Computed values

formula; system; method; remark; result
ZrO2 (polar orthorhombic Pca2₁) doped with Sr on 6.25% of the cation sublattice and charge-balanced by vacancies on 3.12% of O sites; (001) film, εxx = εyy = 0%, single SQS cell (Zr30Sr2O62); DFT-r2SCAN; not checked against measurements; "unit-cell parameter a 5.310 Å; b-axis length 5.079 Å; lattice constant c 5.149 Å"
CH2CC adsorbed on the silicon-terminated (021) face of the C49 polymorph of TiSi2 (a axis shortest, b axis longest); -; rev-vdW-DF2; this method missed its lab check; formation energy relative to CH4(g) and H2(g) 3.67 eV
W adsorbed on free-standing single-layer 2H-WTe2; -; DFT-HSE06; -; "favoured charge state q for EF in the middle of the gap 0.00 e; largest stable q (signed) 1 e; stable charge state, min. 0.00 e"
AlN(10-10) (clean surface); "O atom (in CHO2; bonded to C, and to Al of the surface; one of 2 alike) of reacted HCOOH (split into CHO2 (on Al) and H (on N)), at a coverage of 1.08/nm²"; PBEsol ΔSCF on r2SCAN+rVV10 geometries; "its lab check passed, but had no case like this; other products may be lower; less sure, as electrons probably drifted into a level that the hole pulls down"; O 1s binding energy (referenced to the vacuum level of the adsorbate-free surface, calibrated to one measured line) 538.10 eV